DFT results

| compound | space group | case | functional | remark | surface energy σ [J/m^2] |
|---|---|---|---|---|---|
| tricopper germanide (Cu3Ge) | No. 139 | (100) slab, 14.7 Å thick film | GGA-PBEsol | - | 1.45 |
| Hf3Zr3GaSb2 | No. 189 | (10-10) slab, 19.5 Å thick film | GAM | doubtful: it includes the strain energy of another functional's geometry | 1.86 |
| VPd5 | No. 65 | (010) slab, 17.1 Å thick film | GGA-PBEsol | - | 1.68 |
| HgZn2S2Se | No. 156 | (11-20) slab, 7.9 Å thick film | r2SCAN+SOC | doubtful: it includes the strain energy of another functional's geometry | 0.34 |
| Cs2PbF2Cl2 | No. 139 | (100) slab, 7.3 Å thick film | r²SCAN | - | 0.23 |
| PdNi3 | No. 123 | (110) slab, 7.3 Å thick film | r²SCAN | doubtful: it includes the strain energy of another functional's geometry | 2.05 |
| Cu3Sn | No. 139 | (100) slab, 7.7 Å thick film | r2SCAN+SOC | - | 1.13 |
| ScCuSSe | No. 12 | (100) slab, 6.2 Å thick film | vdW-DF3-opt1 | doubtful: it includes the strain energy of another functional's geometry | 0.46 |